methylated amorphous SiO2 (a model of SiOCH), with 2.8 Si-CH3 and 1.4 OH per nm², reaction O-H* + SiHCl3 → O-SiHCl2* + HCl, 1.45 nm² cell; rev-vdW-DF2//r2SCAN+rVV10 (remark: r2SCAN+rVV10 missed its lab check on barriers; a higher saddle may lie on the way; one patch of a glass that a learned potential made; the slab may have a lower form); activation barrier from the adsorbed state 0.91 eV; apparent barrier (transition state vs. separated reactants) 0.45 eV